Simulation summary

ωB97M-V//ωB97X-D3(BJ) gives the gas-phase dissociation OiPr⁻ → MeCHO + CH3⁻ (parent molecule: isopropoxyl radical) (remark: not checked against measurements) an energy of dissociation at 0 K of 1.97 eV.
RPBE on r²SCAN geometries predicts that Ru on C's site in TaC (Fm-3m) (rich limits set by the pure elements or spontaneous vacancies, ignoring other compounds) (remark: not checked against measurements) has a dissolution energy of Ru from bulk Ru (Ta-rich) of 4.98 eV and a dissolution energy of Ru from bulk Ru (C-rich) of 5.39 eV.
ωB97X-D3(BJ) predicts that the gas-phase reaction Al(CH3)3 + Si(OH)(NH2)3 → Al(OSi(NH2)3)(CH3)2 + CH4 (second reactant: a molecular model of a silanol on nitride; surface modeled: silicon nitride) has a H-C distance (new bond, second product) of 1.10 angstrom and a MBO of the newly formed H–C bond in product 2 of 1.00.
r²SCAN on HSE06 geometries gives a vacancy of Y in cubic Y2O3 (Ia-3) (charge +1, spin 1, on the Y site with 6 O at a mean 2.28 Å, about C1 symmetry, nucleus: O with 3 Y at 2.15 to 2.26 Å, 3.29 Å from the atom with the most spin) (remark: the state is in doubt) a ¹⁷O nuclear quadrupole coupling e²Qq/h of -0.97 MHz and a N↑ − N↓ in the atom's Voronoi cell of 0.047 electrons.
rev-vdW-DF2 predicts that H transfer from adsorbed CH3NH2 to the Si/Ti-terminated C54-TiSi2(131) surface (unit cell with a < b < c) to give CH2NH2* and H* (remark: this method missed its lab check) has a transition-state energy relative to the adsorbed reactant of 0.96 eV and a saddle-point energy with respect to the gaseous reactant of -0.67 eV.
one-shot HSE06 on r²SCAN+rVV10 orbitals and geometries predicts that an isolated slab with 8 metal-atom layers built from bulk ferroelectric Pca21 ZrO2 in the (101) orientation (polar c axis, coverage of 5 H2O per 37 Å² on each face) (remark: not checked against measurements; it may have no barrier to the lower form; some molecules are loosely bound and turn easily; sensitive to the arrangement of H; only metastable; the k-mesh can miss a band edge) has a bulk-based EA of the positively polarized surface of -0.25 eV and an electron affinity from the bulk CBM at the negative polar surface of 3.33 eV.
r²SCAN + T-matrix and Boltzmann transport predicts that the point defect C_i in Ge (net charge +1, 1 unpaired e⁻, 1E20 defects/cc, free-carrier scattering omitted) (remark: this method missed its lab check on dopants that give free carriers; leaves out scattering by the defect's spin or reorientation; rough, as its electronic state depends on the k-points) has a mode-averaged phonon-defect scattering rate at ν = 0.5 THz of 0.10 ns⁻¹, a mode-averaged phonon-defect scattering rate at ν = 1 THz of 2.4 ns⁻¹, a mode-averaged phonon-defect scattering rate at ν = 1.5 THz of 41 ns⁻¹, a mode-averaged phonon-defect scattering rate at ν = 2 THz of 79 ns⁻¹, a mode-averaged phonon-defect scattering rate at ν = 3 THz of 45 ns⁻¹ and a mode-averaged phonon-defect scattering rate at ν = 4 THz of 32 ns⁻¹.
transition-state theory with Eckart tunneling on PW6B95-D3(BJ)//ωB97X-D3(BJ) predicts that gas-phase silyl group transfer between HfI4 and Si2H6 producing Hf(SiH3)I3 and SiH3I (remark: not checked against measurements) has a log₁₀[k∞(100 °C)/(cm³ molec⁻¹ s⁻¹)] of -30.4, a log₁₀[k∞(200 °C)/(cm³ molec⁻¹ s⁻¹)] of -27.0, a log₁₀[k∞(300 °C)/(cm³ molec⁻¹ s⁻¹)] of -24.8 and a log₁₀[k∞(400 °C)/(cm³ molec⁻¹ s⁻¹)] of -23.2.
transition-state theory on rev-vdW-DF2//r²SCAN+rVV10 gives (1-ethyl-1,4-cyclohexadiene)(ethylbenzene)ruthenium adsorbed on a full inhibitor layer of trimethoxy(propyl)silane (bound by Si(nPr)(OMe)3 + H* → SiC5H13O2* + CH4O; 2.8 per nm²), less one molecule per cell, on amorphous SiO2 surface with an OH density of 4.1 nm⁻² (at a gas pressure of 10 Pa, in a 1.45 nm² simulation cell) (remark: not checked against measurements; one patch of a glass that a learned potential made; the slab has a lower form; with estimated vibrations) a lg θeq for molecular adsorption at 250 °C, with no reactions considered of -7.4.
LDA gives rutile TiO2 with 2 Al_Ti and 1 V_O per 8-f.u. cell (Cm configuration, lowest in energy of those found, (110) film with in-plane lattice 50% of the way from unstrained to MoO2-matched, axes in the ideal rutile setting, b ≥ a) (remark: the same calculation in PBEsol on the r2SCAN+rVV10 structure missed its lab check) a high-frequency dielectric constant along a of 5.62, a b-axis optical permittivity of 5.62 and a high-frequency relative permittivity parallel to the c axis of 6.65.
ωB97M-V//ωB97X-D3(BJ) gives gaseous MoCl4(OEt) (name: tetrachloro(ethoxo)molybdenum) (remark: not checked against measurements; far from the other functionals) a VIE of 9.11 eV.
r²SCAN gives the 180° polarization domain wall on (11-20) in wurtzite-structure CdSe (armchair inversion domain boundary) (remark: not checked against measurements) a domain wall energy of 109.7 mJ/m², a Peierls barrier of the domain wall per unit area of 91.5 mJ/m² and a polarization change across the domain wall of 96.8 μC/cm².